1. clean m-HfO₂(1̄11) surface with an adsorbed In_5 cluster, lowest flat-lying form: r²SCAN+rVV10 (remark: the flat form isn't level) minimum In–In distance within the cluster 2.99 Å, d_min(O_surf) 2.28 Å, net Bader charge of the cluster 0.75 e, cluster net spin magnetic moment from Hirshfeld analysis 0.7 μ_B, E_adh, frozen free-cluster reference (positive = bound) 3.86 eV
2. cluster of 6 In atoms on the 2×1-reconstructed Si(100) surface with one H adsorbed on each dimer atom, lowest flat-lying form: r²SCAN+rVV10 (remark: the flat form isn't level) minimum In–In distance within the cluster 2.91 Å, d_min(H_surf) 2.19 Å, net Bader charge of the cluster 0.52 e, cluster net spin magnetic moment from Hirshfeld analysis 0.0 μ_B, E_adh, frozen free-cluster reference (positive = bound) 1.31 eV
3. a 5-atom In cluster on bare ZrN(100), lowest heaped or upright form: r²SCAN+rVV10 (remark: the program warned about an electronic state) minimum In–In distance within the cluster 2.97 Å, d_min(N_surf) 2.44 Å, net Bader charge of the cluster -0.89 e, cluster net spin magnetic moment from Hirshfeld analysis 0.0 μ_B, E_adh, frozen free-cluster reference (positive = bound) 7.13 eV
4. cluster of 3 In atoms on Ru(0001) precovered with 0.25 ML of O at hcp sites in a (2×2) pattern, lowest flat-lying form: r²SCAN+rVV10 (remark: the slab's magnetism may be an artefact) minimum In–In distance within the cluster 3.26 Å, d_min(Ru_surf) 2.73 Å, net Bader charge of the cluster 1.18 e, cluster net spin magnetic moment from Hirshfeld analysis 0.0 μ_B, E_adh, frozen free-cluster reference (positive = bound) 6.83 eV
5. 5-atom indium nucleus on the clean TiN(100) surface, lowest flat-lying form: r²SCAN+rVV10 minimum In–In distance within the cluster 3.06 Å, d_min(N_surf) 2.36 Å, net Bader charge of the cluster 0.14 e, cluster net spin magnetic moment from Hirshfeld analysis 0.0 μ_B, E_adh, frozen free-cluster reference (positive = bound) 6.20 eV
6. In4 cluster on Co(0001), lowest flat-lying form: RPBE minimum In–In distance within the cluster 3.18 Å, d_min(Co_surf) 2.65 Å, net Bader charge of the cluster 0.88 e, cluster net spin magnetic moment from Hirshfeld analysis 0.4 μ_B, E_adh, frozen free-cluster reference (positive = bound) 5.70 eV
7. In3 cluster on Al(111), lowest flat-lying form: r²SCAN+rVV10 minimum In–In distance within the cluster 3.14 Å, d_min(Al_surf) 2.84 Å, cluster net spin magnetic moment from Hirshfeld analysis 0.0 μ_B, E_adh, frozen free-cluster reference (positive = bound) 4.73 eV
8. 4-atom indium nucleus on the clean AlN(101̄0) surface, lowest flat-lying form: r²SCAN+rVV10 minimum In–In distance within the cluster 3.00 Å, d_min(N_surf) 2.29 Å, net Bader charge of the cluster 0.34 e, cluster net spin magnetic moment from Hirshfeld analysis 0.0 μ_B, E_adh, frozen free-cluster reference (positive = bound) 5.83 eV
9. In6 cluster on defective freestanding 1L-MoS₂, with 1 of every 16 top-face S atoms missing, lowest heaped or upright form: r²SCAN+rVV10 minimum In–In distance within the cluster 2.90 Å, d_min(S_surf) 2.72 Å, net Bader charge of the cluster 1.36 e, cluster net spin magnetic moment from Hirshfeld analysis 0.0 μ_B, E_adh, frozen free-cluster reference (positive = bound) 4.90 eV
10. 4-atom In cluster on bare Ta-terminated θ-TaN(0001), lowest flat-lying form: GGA-PBEsol minimum In–In distance within the cluster 2.92 Å, d_min(Ta_surf) 2.85 Å, net Bader charge of the cluster -0.24 e, cluster net spin magnetic moment from Hirshfeld analysis 0.0 μ_B, E_adh, frozen free-cluster reference (positive = bound) 10.15 eV